First-principles data

[DD-PBE0 on HSE06 geometries] monoclinic HfO2 (P21/c), Hg on Hf's site, charge -3, spin 1/2, about C1 symmetry, nucleus: O with 3 Hf at 2.07 to 2.16 Å, 2.64 Å from the atom with the most spin (remark: this charge is never the stable one): isotropic ¹⁷O hyperfine coupling a = -46.7 MHz, axial ¹⁷O hyperfine coupling b (A∥ = a + 2b) = -4.84 MHz, quadrupole coupling eQVzz/h of ¹⁷O = 0.60 MHz, net spin on the atom (in its Voronoi cell) = 0.051 electrons